DFT results

r²SCAN+rVV10 predicts that BiAu3I6 (R3, rhombohedral) has a density of 6.77 g/cm³, an energy above competing phases of 52 meV/atom and a cohesive energy of 2.44 eV/atom.
r2SCAN meta-GGA predicts that HfWCo (Imma, orthorhombic) has a density of 14.60 g/cm³, an energy above competing phases of 192 meV/atom, a cohesive energy of 6.43 eV/atom and a states at Fermi level of 1.05 per eV per atom.
In experiments on B6P (R-3m), the density is 2.599 g/cm³ (boron carbide type, 300 K, pycnometric). DFT (PBE) gives B6P (R-3m, rhombohedral) a density of 2.59 g/cm³, an energy above competing phases of -174 meV/atom and a cohesive energy of 6.15 eV/atom.
DFT (PBE) gives LiCaBi (Pnma, orthorhombic) a density of 5.37 g/cm³, an energy above competing phases of -99 meV/atom and a cohesive energy of 2.84 eV/atom.
r2SCAN meta-GGA predicts that NaWF7 (R3, rhombohedral) has a density of 4.25 g/cm³ and a cohesive energy of 4.63 eV/atom.
r²SCAN+rVV10 predicts that CsCdScSe3 (Cmcm) has a density of 5.01 g/cm³, an energy above competing phases of 37 meV/atom and a cohesive energy of 3.88 eV/atom.
r²SCAN+rVV10 predicts that CaSn2Cl6 (Amm2, orthorhombic) has a density of 3.62 g/cm³, an energy above competing phases of 13 meV/atom and a cohesive energy of 3.63 eV/atom.
r2SCAN meta-GGA gives Cs2Zn3Al3P6 (R32, rhombohedral) a density of 3.83 g/cm³, an energy above competing phases of 18 meV/atom, a cohesive energy of 3.22 eV/atom and a states at Fermi level of 0.29 per eV per atom.
r²SCAN+rVV10 predicts that Rb2CuMnCl6 (I4/mmm, tetragonal) has a density of 3.51 g/cm³, a cohesive energy of 3.44 eV/atom and a states at Fermi level of 0.093 per eV per atom.
r²SCAN+rVV10 predicts that NbTe3Br6 (P-1) has a density of 4.97 g/cm³, an energy above competing phases of 37 meV/atom, a cohesive energy of 2.94 eV/atom and a states at Fermi level of 0.12 per eV per atom.
r²SCAN+rVV10 gives MgCN2 (R-3m, rhombohedral) (spin polarisation off) a density of 2.48 g/cm³ and a cohesive energy of 5.57 eV/atom.
r2SCAN meta-GGA predicts that ordered K0.5Li0.5F (Pna2_1, orthorhombic) has a density of 2.50 g/cm³, an energy above competing phases of 54 meV/atom and a cohesive energy of 4.04 eV/atom.
When CePO4 (monazite, P21/c) is measured, the density is 5.28 g/cm³ (natural mineral, mixed rare earths). r2SCAN meta-GGA gives CePO4 (I4_1/a, tetragonal) a density of 5.38 g/cm³, an energy above competing phases of 55 meV/atom and a cohesive energy of 6.31 eV/atom.
r2SCAN meta-GGA predicts that Gd2Fe2Ru3Ga9 (I4/mmm, tetragonal) has a density of 8.98 g/cm³, an energy above competing phases of 82 meV/atom, a cohesive energy of 4.28 eV/atom and a states at Fermi level of 0.41 per eV per atom.
r²SCAN+rVV10 gives Tl2ThF6 (P-62m, hexagonal) a density of 8.17 g/cm³, an energy above competing phases of 3 meV/atom and a cohesive energy of 5.20 eV/atom.
DFT (PBE) predicts that CsScBr4 (I4_1/a, tetragonal) has a density of 3.06 g/cm³, an energy above competing phases of 58 meV/atom and a cohesive energy of 3.49 eV/atom.
r2SCAN meta-GGA predicts that YZrSn (Pnma, orthorhombic) has a density of 6.27 g/cm³, a cohesive energy of 5.00 eV/atom and a states at Fermi level of 0.66 per eV per atom.
r2SCAN meta-GGA predicts that LaPdZn4Si2 (P4/mmm, tetragonal) has a density of 6.54 g/cm³, a cohesive energy of 3.37 eV/atom and a states at Fermi level of 0.25 per eV per atom.
r²SCAN+rVV10 predicts that FrCs2Bi (Fm-3m) has a density of 5.78 g/cm³ and an energy above competing phases of -4 meV/atom.
r2SCAN meta-GGA gives Sm3Tl5 (Cmcm, orthorhombic) a density of 11.06 g/cm³, an energy above competing phases of -28 meV/atom and a states at Fermi level of 0.46 per eV per atom.
Experimentally, SiSe2 (Ibam) has a density of 3.65 g/cm³. Experimentally, SiSe2 (phase not stated) has a cohesive energy of 3.61 eV per atom (heats of formation). r²SCAN+rVV10 predicts that orthorhombic SiSe2 has a density of 3.68 g/cm³, an energy above competing phases of 15 meV/atom and a cohesive energy of 3.90 eV/atom.
Measurements on WN (hexagonal, P-6m2) find a density of 15.94 g/cm³. DFT (PBE) predicts that WN (R-3m, rhombohedral) has a density of 10.33 g/cm³, an energy above competing phases of 337 meV/atom, a cohesive energy of 6.87 eV/atom and a states at Fermi level of 0.60 per eV per atom.
r²SCAN+rVV10 predicts that Cs2Al2SiAs4 (P42/mcm) has a density of 4.22 g/cm³, an energy above competing phases of 53 meV/atom and a cohesive energy of 3.49 eV/atom.
DFT (PBE) predicts that CsFe2F7 (P4/mmm) has a density of 3.80 g/cm³, an energy above competing phases of 2 meV/atom and a cohesive energy of 4.22 eV/atom.